Simulation summary

an O vacancy holding one H in amorphous In-Ga oxide (In:Ga = 1:5), mean over 10 sites with 3 Ga around the site
functional: hybrid DFT (HSE06)
remark: a learned potential made the glass; not checked against measurements
energy change per H on filling the vacancy from H$_{2}$ gas (negative if energy is released), charge state 0 when empty and +1 when filled, E$_{F}$ = E$_{C}$: 0.00 eV
energy change per H on filling the vacancy from H$_{2}$ gas (negative if energy is released), charge state +2 when empty and +1 when filled, E$_{F}$ = E$_{C}$: -0.72 eV

H_O (one H on an O site) in amorphous In-Ga-Zn oxide with In:Ga:Zn = 4:2:3, site-averaged value
functional: HISS
remark: a learned potential made the glass; not checked against measurements
energy change per H on filling the vacancy from H$_{2}$ gas (negative if energy is released), charge state 0 when empty and +1 when filled, E$_{F}$ = E$_{C}$: -0.31 eV
energy change per H on filling the vacancy from H$_{2}$ gas (negative if energy is released), charge state +2 when empty and +1 when filled, E$_{F}$ = E$_{C}$: -0.95 eV

an O vacancy holding one H in amorphous In-Zn oxide (In:Zn = 2:1), mean over 5 sites with 3 In + 1 Zn around the site
functional: hybrid DFT (HSE06)
remark: a learned potential made the glass; not checked against measurements
energy change per H on filling the vacancy from H$_{2}$ gas (negative if energy is released), charge state 0 when empty and +1 when filled, E$_{F}$ = E$_{C}$: -1.10 eV

H_O defect, a single H in place of O, in a-Ga$_{2}$O$_{3}$, site-averaged value
functional: HSE06 (relaxed in HSE06)
remark: a learned potential made the glass; not checked against measurements
energy change per H on filling the vacancy from H$_{2}$ gas (negative if energy is released), charge state 0 when empty and +1 when filled, E$_{F}$ = E$_{C}$: 0.28 eV
energy change per H on filling the vacancy from H$_{2}$ gas (negative if energy is released), charge state +2 when empty and +1 when filled, E$_{F}$ = E$_{C}$: -1.29 eV

an O vacancy holding one H in amorphous In-Ga oxide (In:Ga = 1:1), mean over sites
functional: DD-PBE0
remark: a learned potential made the glass; not checked against measurements
energy change per H on filling the vacancy from H$_{2}$ gas (negative if energy is released), charge state 0 when empty and +1 when filled, E$_{F}$ = E$_{C}$: 0.09 eV
energy change per H on filling the vacancy from H$_{2}$ gas (negative if energy is released), charge state +2 when empty and +1 when filled, E$_{F}$ = E$_{C}$: -0.73 eV

H_O (one H on an O site) in amorphous In-Ga-Zn oxide with In:Ga:Zn = 3:2:1, site-averaged value
functional: HISS
remark: a learned potential made the glass; not checked against measurements
energy change per H on filling the vacancy from H$_{2}$ gas (negative if energy is released), charge state 0 when empty and +1 when filled, E$_{F}$ = E$_{C}$: -0.31 eV
energy change per H on filling the vacancy from H$_{2}$ gas (negative if energy is released), charge state +2 when empty and +1 when filled, E$_{F}$ = E$_{C}$: -0.73 eV

H_O (one H on an O site) in amorphous In-Ga-Zn oxide with In:Ga:Zn = 1:3:2, mean over 3 sites with 2 In + 1 Ga + 1 Zn around the site
functional: hybrid DFT (HSE06)
remark: a learned potential made the glass; not checked against measurements
energy change per H on filling the vacancy from H$_{2}$ gas (negative if energy is released), charge state 0 when empty and +1 when filled, E$_{F}$ = E$_{C}$: 0.25 eV
energy change per H on filling the vacancy from H$_{2}$ gas (negative if energy is released), charge state +2 when empty and +1 when filled, E$_{F}$ = E$_{C}$: -0.80 eV

H_O (one H on an O site) in amorphous In-Ga-Zn oxide with In:Ga:Zn = 4:1:1, site-averaged value
functional: DD-PBE0
remark: a learned potential made the glass; not checked against measurements
energy change per H on filling the vacancy from H$_{2}$ gas (negative if energy is released), charge state 0 when empty and +1 when filled, E$_{F}$ = E$_{C}$: -0.30 eV
energy change per H on filling the vacancy from H$_{2}$ gas (negative if energy is released), charge state +2 when empty and +1 when filled, E$_{F}$ = E$_{C}$: -0.23 eV

O vacancy holding one H in amorphous In-Ga oxide (In:Ga = 2:1), site-averaged value
functional: DFT (r2SCAN)
remark: a learned potential made the glass; not checked against measurements
energy change per H on filling the vacancy from H$_{2}$ gas (negative if energy is released), charge state 0 when empty and +1 when filled, E$_{F}$ = E$_{C}$: -0.83 eV
energy change per H on filling the vacancy from H$_{2}$ gas (negative if energy is released), charge state +2 when empty and +1 when filled, E$_{F}$ = E$_{C}$: 0.19 eV

H_O defect, a single H in place of O, in a-In$_{2}$O$_{3}$, site-averaged value
functional: DFT (r2SCAN)
remark: a learned potential made the glass; not checked against measurements
energy change per H on filling the vacancy from H$_{2}$ gas (negative if energy is released), charge state 0 when empty and +1 when filled, E$_{F}$ = E$_{C}$: -0.88 eV
energy change per H on filling the vacancy from H$_{2}$ gas (negative if energy is released), charge state +2 when empty and +1 when filled, E$_{F}$ = E$_{C}$: 0.36 eV

an O vacancy holding one H in amorphous In-Ga-Zn oxide (In:Ga:Zn = 5:1:6), mean over sites
functional: DD-PBE0
remark: a learned potential made the glass; not checked against measurements
energy change per H on filling the vacancy from H$_{2}$ gas (negative if energy is released), charge state 0 when empty and +1 when filled, E$_{F}$ = E$_{C}$: -0.20 eV
energy change per H on filling the vacancy from H$_{2}$ gas (negative if energy is released), charge state +2 when empty and +1 when filled, E$_{F}$ = E$_{C}$: -0.55 eV

an O vacancy holding two H in amorphous InGaZnO4 of low density (4.75 g/cm³), mean over sites
functional: DFT (r2SCAN)
remark: a learned potential made the glass; not checked against measurements
energy change per H on filling the vacancy from H$_{2}$ gas (negative if energy is released), charge state 0 when empty and 0 when filled, E$_{F}$ = E$_{C}$: 0.11 eV
energy change per H on filling the vacancy from H$_{2}$ gas (negative if energy is released), charge state +2 when empty and 0 when filled, E$_{F}$ = E$_{C}$: -0.11 eV